crystal & space group & system & theory & result \\
\hline
La$_4$SiGe$_3$ & Cm & - & hybrid DFT (HSE06) & mean density of states in a window of roughly ±0.2 eV centred on E$_F$ 0.630 states/eV per atom \\
BaSrCaFeSe6 & P42/mmc & - & SOGGA & mean density of states in a window of roughly ±0.4 eV centred on E$_F$ 0.801 states/eV per atom; spin polarization P close to the Fermi level -37.00 %; maximum site-projected spin moment 1.838 μ_B \\
Cu7Si2 & P-3m1 & - & r2SCAN-L & R(589 nm) 44.66 %; refractive index at 589 nm 2.450; k (589 nm) 2.409; refractive index at 193 nm 1.608; k (193 nm) 2.026 \\
ZrCo$_2$Ga & Fm$\bar{3}$m & in the ZrPd$_2$Ga lattice & DFT (r2SCAN) & calculated band gap E$_g$ 0.00 eV \\